- second intermediate in the aqueous oxidation of the Ge-Si bond of Ge(SiH3)(OH)2-SiH3 (a cluster model of SiGe) by HO2⁻, 2 further explicit waters, etchant at 1 mol/L, multistep oxidation; at this point: with the bond whole: ωB97M-V/SMD//B3LYP-D4 WBI of the Ge–Si bond to the leaving group 0.57, intrinsic atomic orbital (IAO) charge on the Ge center 0.63 e, partial charge on the leaving silicon from intrinsic atomic orbital analysis 0.76 e
- third transition state in the aqueous oxidation of the Ge-Si bond of GeH(SiH3)F-SiH3 (a cluster model of SiGe) by H2O2, 3 further explicit waters, etchant at 1 mol/L, multistep oxidation; at this point: Ge-O forms, O-O breaks and 2 H transfers: ωB97M-V/SMD//B3LYP-D4 WBI of the Ge–Si bond to the leaving group 0.21, intrinsic atomic orbital (IAO) charge on the Ge center 0.17 e, partial charge on the leaving silicon from intrinsic atomic orbital analysis 0.92 e, Ge-O Wiberg bond order (forming bond) 0.07
- first transition state (TS1) in the aqueous reaction of H2O with GeH(GeH3)2-SiH3 (SiGe model cluster, Ge-Si bond cleavage), 3 further explicit waters, in pure water, direct path with no adduct; at this point: Ge-O forms and Ge-Si breaks: ωB97M-V/SMD//B3LYP-D4 WBI of the Ge–Si bond to the leaving group 0.11, intrinsic atomic orbital (IAO) charge on the Ge center 0.47 e, partial charge on the leaving silicon from intrinsic atomic orbital analysis -0.29 e, Ge-O Wiberg bond order (forming bond) 0.50
- second transition state in the aqueous oxidation of the Ge-Si bond of GeH(SiH3)(OH)-SiH3 (a cluster model of SiGe) by peracetic acid, 3 further explicit waters, etchant at 1 mol/L, multistep oxidation; at this point: Ge-O forms, Ge-Si breaks, O-O breaks and 2 H transfers: ωB97M-V/SMD//B3LYP-D4 WBI of the Ge–Si bond to the leaving group 0.71, intrinsic atomic orbital (IAO) charge on the Ge center 0.35 e, partial charge on the leaving silicon from intrinsic atomic orbital analysis 0.71 e, Ge-O Wiberg bond order (forming bond) 0.15
- first TS of Ge-Si cleavage (SiGe cluster model Ge(SiH3)3-SiH3, etching species F⁻, aqueous), 3 further explicit waters, etchant at 1 mol/L, direct path with no adduct; at this point: Ge-F forms and Ge-Si breaks: ωB97M-V/SMD//B3LYP-D4 WBI of the Ge–Si bond to the leaving group 0.07, intrinsic atomic orbital (IAO) charge on the Ge center 0.32 e, partial charge on the leaving silicon from intrinsic atomic orbital analysis -0.25 e, Ge-F Wiberg bond order (forming bond) 0.49
- intermediate in the aqueous oxidation of the Ge-Si bond of Ge(SiH3)2(OH)-SiH3 (a cluster model of SiGe) by peracetic acid, 3 further explicit waters, etchant at 1 mol/L, multistep oxidation; at this point: with the bond whole: ωB97M-V/SMD//B3LYP-D4 WBI of the Ge–Si bond to the leaving group 0.86, intrinsic atomic orbital (IAO) charge on the Ge center 0.20 e, partial charge on the leaving silicon from intrinsic atomic orbital analysis 0.61 e
- first intermediate in the aqueous oxidation of the Ge-Si bond of Ge(SiH3)(OH)2-SiH3 (a cluster model of SiGe) by HO2⁻, no further explicit waters, etchant at 1 mol/L, multistep oxidation; at this point: with the bond whole: ωB97M-V/SMD//B3LYP-D4 WBI of the Ge–Si bond to the leaving group 0.58, intrinsic atomic orbital (IAO) charge on the Ge center 0.62 e, partial charge on the leaving silicon from intrinsic atomic orbital analysis 0.76 e
- TS2 for Ge–Si bond cleavage in Ge(SiH3)(OH)2-SiH3 (SiGe cluster model) by aqueous HF2⁻, 3 further explicit waters, etchant at 1 mol/L, associative path; at this point: Ge-Si breaks: ωB97M-V/SMD//B3LYP-D4 WBI of the Ge–Si bond to the leaving group 0.12, intrinsic atomic orbital (IAO) charge on the Ge center 1.32 e, partial charge on the leaving silicon from intrinsic atomic orbital analysis -0.28 e
- first transition state in the aqueous oxidation of the Ge-Si bond of Ge(OSiH3)2(SiH3)-SiH3 (a cluster model of SiGe under its native oxide) by HO2⁻, 3 further explicit waters, etchant at 1 mol/L, multistep oxidation; at this point: Si-O forms: ωB97M-V/SMD//B3LYP-D4 WBI of the Ge–Si bond to the leaving group 0.93, intrinsic atomic orbital (IAO) charge on the Ge center 0.81 e, partial charge on the leaving silicon from intrinsic atomic orbital analysis 0.48 e
- first intermediate species in the mechanism by which HF2⁻ splits the Ge–Si linkage of GeF3–SiH3 (a molecular cluster model of SiGe) in water, 3 further explicit waters, etchant at 1 mol/L, associative path; at this point: adduct: ωB97M-V/SMD//B3LYP-D4 WBI of the Ge–Si bond to the leaving group 0.91, intrinsic atomic orbital (IAO) charge on the Ge center 1.47 e, partial charge on the leaving silicon from intrinsic atomic orbital analysis 0.42 e
- intermediate in the aqueous oxidation of the Ge-Si bond of GeH2(SiH3)-SiH3 (a cluster model of SiGe) by H2O2, 3 further explicit waters, etchant at 1 mol/L, multistep oxidation; at this point: with the bond whole: ωB97M-V/SMD//B3LYP-D4 WBI of the Ge–Si bond to the leaving group 0.92, intrinsic atomic orbital (IAO) charge on the Ge center 0.00 e, partial charge on the leaving silicon from intrinsic atomic orbital analysis 0.55 e
- TS2 for Ge–Si bond cleavage in Ge(OH)3-SiH3 (SiGe cluster model) by aqueous OH⁻, 3 further explicit waters, etchant at 1 mol/L, associative path; at this point: Ge-Si breaks: ωB97M-V/SMD//B3LYP-D4 WBI of the Ge–Si bond to the leaving group 0.11, intrinsic atomic orbital (IAO) charge on the Ge center 1.73 e, partial charge on the leaving silicon from intrinsic atomic orbital analysis -0.30 e
- intermediate formed during Ge–Si scission of Ge(SiH3)F2-SiH3 (SiGe model cluster) by OH⁻ in water, 3 further explicit waters, etchant at 1 mol/L, associative path; at this point: adduct: ωB97M-V/SMD//B3LYP-D4 WBI of the Ge–Si bond to the leaving group 0.93, intrinsic atomic orbital (IAO) charge on the Ge center 0.92 e, partial charge on the leaving silicon from intrinsic atomic orbital analysis 0.40 e, Wiberg bond order (WBO) of the new germanium–oxygen bond 0.69
- second TS of aqueous Ge–Si bond scission by the HF/H3O⁺ pair in Ge(SiH3)(OH)2-SiH3 (a molecular model of SiGe), 3 further explicit waters, etchant at 1 mol/L, its parts already together, associative path; at this point: Ge-Si breaks and H transfer: ωB97M-V/SMD//B3LYP-D4 WBI of the Ge–Si bond to the leaving group 0.08, intrinsic atomic orbital (IAO) charge on the Ge center 1.35 e, partial charge on the leaving silicon from intrinsic atomic orbital analysis -0.26 e
- transition state in the aqueous cleavage of the Ge-Si bond of GeH(SiH3)2-SiH3 (a cluster model of SiGe) by HF, 3 further explicit waters, etchant at 1 mol/L, direct path with no adduct; at this point: Ge-F forms, Ge-Si breaks and 4 H transfers: ωB97M-V/SMD//B3LYP-D4 WBI of the Ge–Si bond to the leaving group 0.18, intrinsic atomic orbital (IAO) charge on the Ge center 0.43 e, partial charge on the leaving silicon from intrinsic atomic orbital analysis -0.06 e, Ge-F Wiberg bond order (forming bond) 0.47
- aqueous-phase Ge(SiH3)F2-SiH3, before any attack on the bond shown by the dash: ωB97M-V/SMD//B3LYP-D4 WBI of the Ge–Si bond to the leaving group 0.93, intrinsic atomic orbital (IAO) charge on the Ge center 0.97 e, partial charge on the leaving silicon from intrinsic atomic orbital analysis 0.45 e, E_HOMO -9.785 eV, lowest unoccupied MO energy (orbital may be spatially diffuse) 0.693 eV
- TS2 of the aqueous GeF3-SiH3 + H2O reaction (Ge–Si cleavage, cluster model of SiGe), 3 further explicit waters, in pure water, associative path; at this point: Ge-Si breaks and 2 H transfers: ωB97M-V/SMD//B3LYP-D4 WBI of the Ge–Si bond to the leaving group 0.40, intrinsic atomic orbital (IAO) charge on the Ge center 1.65 e, partial charge on the leaving silicon from intrinsic atomic orbital analysis 0.55 e
- the first transition state in the aqueous oxidation of the Ge-Si bond of GeH2(SiH3)-SiH3 (a cluster model of SiGe) by H2O2 with NH3, 3 further explicit waters, etchant at 1 mol/L, its parts already together, multistep oxidation; at this point: Si-O forms: ωB97M-V/SMD//B3LYP-D4 WBI of the Ge–Si bond to the leaving group 0.97, intrinsic atomic orbital (IAO) charge on the Ge center 0.03 e, partial charge on the leaving silicon from intrinsic atomic orbital analysis 0.49 e
- the transition state in the aqueous cleavage of the Ge-Si bond of Ge(SiH3)3-SiH3 (a cluster model of SiGe) by water, 3 further explicit waters, in pure water, direct path with no adduct; at this point: Ge-O forms, Ge-Si breaks and H transfer: ωB97M-V/SMD//B3LYP-D4 WBI of the Ge–Si bond to the leaving group 0.07, intrinsic atomic orbital (IAO) charge on the Ge center 0.23 e, partial charge on the leaving silicon from intrinsic atomic orbital analysis -0.26 e, Ge-O Wiberg bond order (forming bond) 0.03
- TS1 for Ge–Si cleavage by HF in the SiGe cluster model GeH(SiH3)F-SiH3 in aqueous solution, 3 further explicit waters, etchant at 1 mol/L, associative path; at this point: Ge-F forms and 2 H transfers: ωB97M-V/SMD//B3LYP-D4 WBI of the Ge–Si bond to the leaving group 0.97, intrinsic atomic orbital (IAO) charge on the Ge center 0.55 e, partial charge on the leaving silicon from intrinsic atomic orbital analysis 0.43 e, Ge-F Wiberg bond order (forming bond) 0.17
- transition state in the aqueous oxidation of the Ge-Si bond of GeH2(SiH3)-SiH3 (a cluster model of SiGe) by Cl2, 3 further explicit waters, etchant at 1 mol/L, one-step oxidation; at this point: Ge-Cl forms, Si-Cl forms, Ge-Si breaks and Cl-Cl breaks: ωB97M-V/SMD//B3LYP-D4 WBI of the Ge–Si bond to the leaving group 0.74, intrinsic atomic orbital (IAO) charge on the Ge center 0.09 e, partial charge on the leaving silicon from intrinsic atomic orbital analysis 0.52 e, Ge-Cl Wiberg bond order (forming bond) 0.23
- TS2 of the aqueous Ge(OH)3-SiH3 + H2O reaction (Ge–Si cleavage, cluster model of SiGe), 3 further explicit waters, in pure water, associative path; at this point: Ge-Si breaks: ωB97M-V/SMD//B3LYP-D4 WBI of the Ge–Si bond to the leaving group 0.08, intrinsic atomic orbital (IAO) charge on the Ge center 1.76 e, partial charge on the leaving silicon from intrinsic atomic orbital analysis -0.29 e
- the first transition state in the aqueous cleavage of the Ge-Si bond of Ge(SiH3)(OH)2-SiH3 (a cluster model of SiGe) by F⁻, 3 further explicit waters, etchant at 1 mol/L, associative path; at this point: Ge-F forms: ωB97M-V/SMD//B3LYP-D4 WBI of the Ge–Si bond to the leaving group 0.94, intrinsic atomic orbital (IAO) charge on the Ge center 0.87 e, partial charge on the leaving silicon from intrinsic atomic orbital analysis 0.40 e, Ge-F Wiberg bond order (forming bond) 0.07
- TS2 for Ge–Si bond cleavage in GeH(SiH3)(OH)-SiH3 (SiGe cluster model) by aqueous OH⁻, 3 further explicit waters, etchant at 1 mol/L, associative path; at this point: Ge-Si breaks: ωB97M-V/SMD//B3LYP-D4 WBI of the Ge–Si bond to the leaving group 0.12, intrinsic atomic orbital (IAO) charge on the Ge center 0.96 e, partial charge on the leaving silicon from intrinsic atomic orbital analysis -0.29 e
- the first transition state in the aqueous oxidation of the Ge-Si bond of Ge(GeH3)2(OH)-SiH3 (a cluster model of SiGe) by HO2⁻, 3 further explicit waters, etchant at 1 mol/L, multistep oxidation; at this point: Si-O forms: ωB97M-V/SMD//B3LYP-D4 WBI of the Ge–Si bond to the leaving group 0.96, intrinsic atomic orbital (IAO) charge on the Ge center 0.41 e, partial charge on the leaving silicon from intrinsic atomic orbital analysis 0.44 e
- the first transition state in the aqueous oxidation of the Ge-Si bond of Ge(OSiH3)3-SiH3 (a cluster model of SiGe under its native oxide) by HO2⁻, 3 further explicit waters, etchant at 1 mol/L, multistep oxidation; at this point: Ge-O forms: ωB97M-V/SMD//B3LYP-D4 (remark: the vibrations don't confirm a saddle) WBI of the Ge–Si bond to the leaving group 0.91, intrinsic atomic orbital (IAO) charge on the Ge center 1.30 e, partial charge on the leaving silicon from intrinsic atomic orbital analysis 0.47 e, Ge-O Wiberg bond order (forming bond) 0.03
- aqueous-phase Ge(OH)3-SiH3, before any attack on the bond shown by the dash: ωB97M-V/SMD//B3LYP-D4 WBI of the Ge–Si bond to the leaving group 0.90, intrinsic atomic orbital (IAO) charge on the Ge center 1.35 e, partial charge on the leaving silicon from intrinsic atomic orbital analysis 0.41 e, E_HOMO -10.209 eV, lowest unoccupied MO energy (orbital may be spatially diffuse) 0.716 eV
- transition state in the aqueous cleavage of the Ge-Si bond of Ge(GeH3)(SiH3)(OH)-SiH3 (a cluster model of SiGe) by water, 3 further explicit waters, in pure water, direct path with no adduct; at this point: Ge-O forms, Ge-Si breaks and H transfer: ωB97M-V/SMD//B3LYP-D4 WBI of the Ge–Si bond to the leaving group 0.16, intrinsic atomic orbital (IAO) charge on the Ge center 0.79 e, partial charge on the leaving silicon from intrinsic atomic orbital analysis -0.24 e, Ge-O Wiberg bond order (forming bond) 0.52
- transition state in the aqueous cleavage of the Ge-Si bond of Ge(SiH3)2(OH)-SiH3 (a cluster model of SiGe) by water, 3 further explicit waters, in pure water, direct path with no adduct; at this point: Ge-O forms, Ge-Si breaks and H transfer: ωB97M-V/SMD//B3LYP-D4 WBI of the Ge–Si bond to the leaving group 0.12, intrinsic atomic orbital (IAO) charge on the Ge center 0.78 e, partial charge on the leaving silicon from intrinsic atomic orbital analysis -0.23 e, Ge-O Wiberg bond order (forming bond) 0.54
- the intermediate in the aqueous oxidation of the Ge-Si bond of Ge(GeH3)2(OH)-SiH3 (a cluster model of SiGe) by peracetic acid, 3 further explicit waters, etchant at 1 mol/L, multistep oxidation; at this point: with the bond whole: ωB97M-V/SMD//B3LYP-D4 WBI of the Ge–Si bond to the leaving group 0.86, intrinsic atomic orbital (IAO) charge on the Ge center 0.29 e, partial charge on the leaving silicon from intrinsic atomic orbital analysis 0.61 e
- the intermediate in the aqueous oxidation of the Ge-Si bond of GeH2(SiH3)-SiH3 (a cluster model of SiGe) by HO2⁻, no further explicit waters, etchant at 1 mol/L, multistep oxidation; at this point: with the bond whole: ωB97M-V/SMD//B3LYP-D4 WBI of the Ge–Si bond to the leaving group 0.66, intrinsic atomic orbital (IAO) charge on the Ge center -0.16 e, partial charge on the leaving silicon from intrinsic atomic orbital analysis 0.75 e
- transition state in the aqueous cleavage of the Ge-Si bond of Ge(OSiH3)(SiH3)2-SiH3 (a cluster model of SiGe under its native oxide) by HF, 3 further explicit waters, etchant at 1 mol/L, direct path with no adduct; at this point: Ge-F forms, Ge-Si breaks and 3 H transfers: ωB97M-V/SMD//B3LYP-D4 WBI of the Ge–Si bond to the leaving group 0.06, intrinsic atomic orbital (IAO) charge on the Ge center 0.86 e, partial charge on the leaving silicon from intrinsic atomic orbital analysis -0.14 e, Ge-F Wiberg bond order (forming bond) 0.56